DFT results

## ordered CdS₀.₅Se₀.₅(112̄0) slab [R3̄m, No. 166], 5.9-Å-thick slab
DFT-PBEsol results
remark: doubtful
density of states within about 0.2 eV of the Fermi level: 0.385 states/eV per atom

## CdSnS₂ [P4/mmm, No. 123]
PBE+D3(BJ) results
density of states within about 0.2 eV of the Fermi level: 0.172 states/eV per atom

## RuNi(1 1 0) slab [P4/mmm, No. 123], 16.5-Å-thick slab
PW91 results
density of states within about 0.2 eV of the Fermi level: 1.529 states/eV per atom

## Ni₂Cu₅ [R3̄m, No. 166]
DFT-PBE results
density of states within about 0.2 eV of the Fermi level: 0.581 states/eV per atom
spin polarisation near the Fermi level: -18.64 %
largest spin moment on one atom: 0.246 μB

## ordered Hf₀.₅Ti₀.₅N [P3̄m1, No. 164]
DFT-PBE results
density of states within about 0.2 eV of the Fermi level: 0.406 states/eV per atom
mean Fermi velocity: 4.353 10⁵ m/s

## PdPtTe₂ [R3m, No. 160]
DFT-PBE results
density of states within about 0.2 eV of the Fermi level: 0.491 states/eV per atom
mean Fermi velocity: 7.520 10⁵ m/s

## RuRh [C2/m]
DFT-PBE results
density of states within about 0.2 eV of the Fermi level: 1.191 states/eV per atom
mean Fermi velocity: 4.963 10⁵ m/s

## IrNiSi2, (010) film, about 12 Å thick (on the ordered crystal's own axes), with Pt for the outermost Ir
r²SCAN+rVV10 results
density of states within about 0.2 eV of the Fermi level: 0.363 states/eV per atom

## L10 PdNi [P4/mmm], (110) surface, 5.6 Å film
DFT-r2SCAN results
density of states within about 0.2 eV of the Fermi level: 1.158 states/eV per atom
spin polarisation near the Fermi level: -81.12 %
largest spin moment on one atom: 1.045 μB

## Y₂AlSnGe₂ [C2/m, No. 12]
DFT-PBEsol results
density of states within about 0.2 eV of the Fermi level: 0.411 states/eV per atom

## HfN (hafnium nitride) [P6₃/mmc, No. 194], (101̄0) slab, 5.4-Å-thick slab
DFT-PBE results
density of states within about 0.2 eV of the Fermi level: 0.287 states/eV per atom

## TiSi (titanium monosilicide) [Cmmm, No. 65], (0 1 0) slab, 4.1-Å-thick slab
DFT-PBE results
density of states within about 0.2 eV of the Fermi level: 0.554 states/eV per atom

## FeCl₂ (ferrous chloride) [R3̄m, No. 166], 2D form, number of layers: 2
rev-vdW-DF2 results
density of states within about 0.2 eV of the Fermi level: 0.803 states/eV per atom
spin polarisation near the Fermi level: -100 %
largest spin moment on one atom: 3.498 μB

## MoP (molybdenum phosphide) [P6̄m2, No. 187]
DFT (LDA) results
density of states within about 0.2 eV of the Fermi level: 0.402 states/eV per atom
mean Fermi velocity: 6.072 10⁵ m/s

## Cu (copper), (001) thin film, ≈11-Å-thick layer
DFT-PBEsol results
remark: doubtful
density of states within about 0.2 eV of the Fermi level: 0.292 states/eV per atom

## AgAl [R-3m], (11-20) surface, 10.4 Å film
DFT-PBE results
density of states within about 0.2 eV of the Fermi level: 0.386 states/eV per atom

## MnCoPd₂(1 1 0) slab [Pmmm, No. 47], 6.7-Å-thick slab
DFT-PBE results
density of states within about 0.2 eV of the Fermi level: 0.987 states/eV per atom
spin polarisation near the Fermi level: -73.04 %
largest spin moment on one atom: 3.975 μB

## LiAl₃, (100) thin film, ≈10-Å-thick layer
DFT (LDA) results
density of states within about 0.2 eV of the Fermi level: 0.391 states/eV per atom

## B2 nickel monoaluminide(1 1 0) slab, 8.1-Å-thick slab
DFT-PBE results
density of states within about 0.2 eV of the Fermi level: 0.509 states/eV per atom

## EuGe2-type calcium disilicide(112̄0) slab, 11.6-Å-thick slab
DFT (LDA) results
density of states within about 0.2 eV of the Fermi level: 0.225 states/eV per atom

## PdAuSn8 [C222], (010) surface, 11.5 Å film
DFT-r2SCAN results
remark: doubtful
density of states within about 0.2 eV of the Fermi level: 0.402 states/eV per atom

## Co [Fm-3m], (001) surface, 5.2 Å film
DFT-PBEsol results
density of states within about 0.2 eV of the Fermi level: 1.493 states/eV per atom
spin polarisation near the Fermi level: -79.92 %
largest spin moment on one atom: 1.896 μB

## Zr₂BC(101̄0) slab [R3̄m, No. 166], 4.8-Å-thick slab
DFT-PBE results
density of states within about 0.2 eV of the Fermi level: 0.699 states/eV per atom

## hcp Pb [P63/mmc], (0001) surface, 8.9 Å film
DFT-PBE results
remark: doubtful
density of states within about 0.2 eV of the Fermi level: 0.974 states/eV per atom